DFT results

With HSE06@PBE, we obtain for Cd3ZnS2Se2 [P3m1] a computed direct band gap of 1.521 eV.
With MN12-SX, we obtain for hexagonal ordered Cs0.5K0.5BaSb [P-6m2] a computed band gap of 0.96 eV.